First-principles data

orthorhombic Br$_4$InK (Pnna, no. 52) | r2SCANh (remark: without LO-TO splitting) | top optical phonon: 246 cm⁻¹
orthorhombic CsI$_3$Zn(010) (Cmc2$_1$, no. 36) | r2SCAN+rVV10 | surface energy: 0.1 J/m²
triclinic Li$_7$NbO$_6$ (P1, no. 1), temperature: 300 | Boltzmann equation in r2SCAN | mean lattice thermal conductivity in r2SCAN at 300 K: 2.96 W/(m K) | lattice thermal conductivity in its worst direction at 300 K by the Boltzmann equation in r2SCAN: 2.52 W/(m K) | ratio of the best direction's lattice thermal conductivity to the worst's at 300 K by the Boltzmann equation in r2SCAN: 1.32 | mean width of the phonons, as a share of their frequency, in r2SCAN at 300 K: 5.7 % | share of the lattice thermal conductivity that is tunnelling between modes at 300 K by the Boltzmann equation in r2SCAN: 28.73 %
monoclinic GdI$_6$K$_3$ (C2, no. 5) | HSE06, on the structure from r2SCAN+rVV10, of the electrons alone, at long wavelengths | birefringence: 0.034 | refractive index: 1.725
tetragonal CaCu$_2$Mg$_4$ (P4$_2$/mnm, no. 136) | r2SCAN meta-GGA | product of λ and the phonons' mean square energy in r2SCAN, with any correction for spin-orbit coupling: 89 meV² | logarithmic mean energy of the phonons that couple in r2SCAN, with any correction for spin-orbit coupling: 14.0 meV
tetragonal CuGaTe$_4$Zn$_2$ (I$\bar{4}$2m, no. 121) | strained cells' stresses (r2SCAN+rVV10) | longitudinal modulus, as AMSET was given it: 90 GPa
tetragonal HgP$_4$Si$_2$Zn (I$\bar{4}$, no. 82) | HSE06 hybrid DFT | calculated least direct gap: 2.24 eV | calculated band gap with spin-orbit coupling: 2.20 eV
alpha-HgS | HSE06, with r2SCAN's spin-orbit correction | calculated band gap in the photodiode: 2.19 eV